Q: What does DFT (PBE) give for a sheet of Ge1 Sc2 Te4 (remark: doubtful)?
A: The vacuum work function is 5.05 eV.

Task: estimate the rSCAN result for a sheet of FeBr2.
Answer: vacuum work function 5.10 eV

Q: What does DFT (PBEsol) give for a sheet of Hf1 Se4 Sn1 (both in-plane lattice constants changed by +1%)?
A: The vacuum work function is 5.87 eV.

Task: estimate the DFT (PBEsol) result for a sheet of Nb1 S2 Te2 Zr1 (both in-plane lattice constants changed by -2.4%).
Answer: vacuum work function 4.68 eV

Q: What does DFT (PBEsol) give for a sheet of S6 Ti1 W1 Zr1?
A: The vacuum work function is 5.55 eV.

Task: estimate the DFT (PBEsol) result for a sheet of Mo1 Nb2 Re1 S7 Se1 (remark: doubtful).
Answer: vacuum work function 5.44 eV

Task: estimate the PBE+SOC result for a sheet of Mo1 S4 Ta1 (uniaxially strained in-plane by +1%, normal to a shortest lattice vector, remaining dimensions unchanged).
Answer: vacuum work function 5.95 eV

Task: estimate the DFT (PBEsol) result for a sheet of Nb2 Se3 Te1 (remark: doubtful).
Answer: vacuum work function 5.49 eV

Q: What does DFT (PBE) give for a sheet of Hf1 Se3 Te1 Ti1 (remark: doubtful)?
A: The vacuum work function is 4.93 eV.

Q: What does rev-vdW-DF2 give for a sheet of Se2 W1 (lattice parameters set to TiSe2 values)?
A: The vacuum work function is 4.65 eV.

Q: What does DFT (PBE) give for a sheet of Nb1 Se2 (both in-plane lattice constants changed by +2%)?
A: The vacuum work function is 5.60 eV.

Task: estimate the DFT (PBE) result for a sheet of MoTe2 (+6% biaxial strain in its plane).
Answer: vacuum work function 4.74 eV

Q: What does DFT (PBE) give for a sheet of HfSeTe?
A: The vacuum work function is 4.87 eV.

Task: estimate the DFT (PBE) result for a sheet of Co1 Fe1 Se1 Te1 (remark: doubtful).
Answer: vacuum work function 3.80 eV

Task: estimate the MS2 result for a sheet of Hf1 Nb1 Se4.
Answer: vacuum work function 5.12 eV

Q: What does DFT (PBEsol) give for a sheet of Al1 Ga2 Sb3 Te9 (remark: doubtful)?
A: The vacuum work function is 4.96 eV.

Q: What does PBE+D3(BJ) give for a sheet of Cu1 O2 Sn1 (uniaxial Δa/a0 = +2% at fixed transverse dimensions, with a the shortest lattice vector) (remark: doubtful)?
A: The vacuum work function is 4.98 eV.

Q: What does HSEsol give for a sheet of Se4 Ti1 Zr1 (both in-plane lattice constants changed by -1%) (remark: doubtful: the k-mesh, or the interpolation on it, may be too coarse)?
A: The vacuum work function is 5.38 eV.

Task: estimate the DFT (r2SCAN) result for a sheet of Cd1 Ni1 Te4 Ti1 (remark: doubtful).
Answer: vacuum work function 4.86 eV

Q: What does DFT (r2SCAN) give for a sheet of HfNbS4 (-2% biaxial strain in its plane)?
A: The vacuum work function is 5.46 eV.

Task: estimate the PW91 result for a sheet of Se2 Te2 Ti1 Zr1 (both in-plane lattice constants changed by +0.75%) (remark: doubtful).
Answer: vacuum work function 5.01 eV

Q: What does RPBE give for a sheet of S1 Se1 Ti1 (remark: doubtful)?
A: The vacuum work function is 5.31 eV.

Task: estimate the DFT-LDA result for a sheet of Cd1 S1 Se1 Sn1 (lattice parameters set to SnGeSSe values).
Answer: vacuum work function 4.12 eV

Task: estimate the DFT (r2SCAN) result for a sheet of Mo1 Nb1 Te4.
Answer: vacuum work function 5.10 eV